Formula	Symmetry	Case	Method	Calculated VBM–CBM gap [eV]
NiPd	R-3m	on the lattice of NiCu	hybrid DFT (HSE06)	0.0